Q: What does harmonic transition-state theory on RPBE//rev-vdW-DF2 give for dissociation of adsorbed Al(Me-amd)Cl2 into adsorbed AlCl2 and adsorbed Me-amd on the Al/Ni-terminated (110) surface of NiAl (Me-amd: N,N'-dimethylacetamidinate) (remark: the reactant is unbound in this method, so this means little)?
A: The log₁₀ of the forward rate constant k_f (s⁻¹) at 200 °C is 6.4, the log₁₀ of the forward rate constant k_f (s⁻¹) at 300 °C is 7.4 and the log₁₀ of the forward rate constant k_f (s⁻¹) at 400 °C is 8.1.